{"formula": "ordered Ba₀.₅Sr₀.₅Ca₂P₂", "sg": "C2/m", "xc": "PBEsol", "remark": "doubtful: it relaxed to a cell whose proportions differ from the given one's by over 8%", "me* [mₑ]": 0.63}
{"formula": "Chevrel-phase Mo₆SnSe₈", "xc": "GFN1-xTB (tight binding)", "density of states N(E) averaged over approximately EF ± 0.4 eV [states/eV per atom]": 0.770}
{"formula": "Hf₆GaBi₂", "sg": "P-62m", "case": "neutral vacancy on the Hf sublattice (VHf) (12-fold site), 27 atoms per supercell", "xc": "r²SCAN+SOC", "density of states N(E) averaged over approximately EF ± 0.4 eV [states/eV per atom]": 0.564}
{"formula": "V₂W", "sg": "P6₃/mmc", "xc": "r2SCAN", "lattice parameter a [Å]": 4.925, "lattice constant c [Å]": 8.048, "mass density [g cm⁻³]": 11.22, "mean nearest-neighbour distance [Å]": 2.577, "smallest interatomic separation [Å]": 2.417}
{"formula": "PtTeSe₄", "sg": "P-1", "case": "two-dimensional crystal, layer count 3", "xc": "TM", "remark": "doubtful", "me* [mₑ]": 0.46}
{"formula": "indium orthotantalate", "sg": "Cmmm", "xc": "HSE06", "formation energy per atom [eV per atom]": -2.40}
{"formula": "TiRh₂Ni", "sg": "P4/mmm", "case": "Cu at the Ni position (CuNi), 1 out of 8", "xc": "r2SCAN", "density of states N(E) averaged over approximately EF ± 0.4 eV [states/eV per atom]": 0.841}
{"formula": "ordered Zr₀.₈Ti₀.₂N (110)", "sg": "I4/m", "case": "5.0 Å thick film", "xc": "HSE06", "remark": "doubtful: it includes the strain energy of another functional's geometry", "surface energy [J/m2]": 2.29}
{"formula": "RuIr₈", "sg": "I4/mmm", "xc": "HSE06", "density of states N(E) averaged over approximately EF ± 0.2 eV [states/eV per atom]": 0.619}
{"formula": "BaLa2S4", "sg": "I-42d", "case": "Sb substituting for S, 1 in 16", "xc": "r²SCAN+rVV10", "net spin magnetization integrated over the cell [μ_B]": 1, "largest local spin magnetic moment μ_spin [μ_B]": 0.345}
{"formula": "Au6Ag5Ge", "sg": "Immm", "case": "neutral Ag vacancy (site 2 of 3), 36-atom cell, from the pure elements", "xc": "N12", "remark": "doubtful: it includes the strain energy of another functional's geometry", "formation enthalpy [eV]": 0.87}
{"formula": "La₂Ag₂O₅ (100)", "sg": "C2/m", "case": "6.1 Å thick film", "xc": "r2SCAN", "remark": "doubtful", "work function [eV]": 4.81}
{"formula": "ordered In₀.₂₅Al₀.₇₅As₀.₇₅Sb₀.₂₅ (010)", "sg": "Cm", "case": "8.3 Å thick film", "xc": "PBEsol", "valence band maximum below the vacuum level [eV]": 5.19}
{"formula": "Sc₂AgGa (110)", "sg": "P4/mmm", "case": "11.7 Å thick film", "xc": "r2SCAN", "density of states N(E) averaged over approximately EF ± 0.2 eV [states/eV per atom]": 0.773}
{"formula": "β-nickelous oxalate", "case": "neutral vacancy on the O sublattice (VO) (2-fold site), 28 atoms per supercell", "xc": "r2SCAN", "remark": "not the ground state", "avg. 1NN radial relaxation around the defect (+ outward, − inward) [Å]": -0.198, "maximum host-atom displacement [Å]": 0.284}
{"formula": "Nb7Ir6", "sg": "R-3m", "case": "(10-11) surface, 8.9 Å film", "xc": "r2SCAN", "surface energy [J/m2]": 2.79}
{"formula": "PdZn₇", "sg": "Fm-3m", "case": "neutral vacancy on the Zn sublattice (VZn) (next to 2 Pd and 10 Zn), 32 atoms per supercell", "xc": "r2SCAN", "avg. 1NN radial relaxation around the defect (+ outward, − inward) [Å]": -0.044, "maximum host-atom displacement [Å]": 0.065}
{"formula": "Ti₃MoCo₂", "sg": "P4/mmm", "xc": "MACE-MPA-0 (machine-learned potential)", "mean atomic volume [Å³/atom]": 14.1}
{"formula": "Pb2MgCdSn2Se6", "sg": "C2", "xc": "PBEsol", "remark": "doubtful: it relaxed to a cell whose proportions differ from the given one's by over 8%", "onset energy of strong light absorption (abs. coeff. 10/μm) [eV]": 1.214, "reflectance R at λ = 589 nm [%]": 55.32, "refractive index at 589 nm": 5.335, "589 nm extinction coefficient": 2.763, "refractive index at 193 nm": 1.293, "193 nm extinction coefficient": 1.868}
{"formula": "Y₂Au₂Hg₃", "sg": "C2/m", "xc": "PET-MAD-S 1.6 (machine-learned potential)", "bulk modulus B [GPa]": 70}
{"formula": "HfCoAl2", "sg": "Cmcm", "case": "(001) surface, 6.6 Å film", "xc": "r2SCAN", "work function [eV]": 3.92}
{"formula": "SrZnSn₂ (010)", "sg": "P2₁/m", "case": "11.3 Å thick film", "xc": "r²SCAN+SOC", "density of states N(E) averaged over approximately EF ± 0.2 eV [states/eV per atom]": 0.391}
{"formula": "ordered GaP₀.₅Sb₀.₅", "sg": "P1", "case": "In at the Ga position (InGa) (site 4 of 6), 1 out of 12", "xc": "HSE06", "calculated largest eigenvalue gap in the neighborhood of the Fermi level [eV]": 0.704, "calculated occupied-unoccupied gap [eV]": 0.704}
{"formula": "Zr4SnC2Se", "sg": "P-6m2", "case": "neutral Zr vacancy (site 2 of 2), 32-atom cell", "xc": "BEEF-vdW", "remark": "doubtful", "density of states N(E) averaged over approximately EF ± 0.4 eV [states/eV per atom]": 0.300}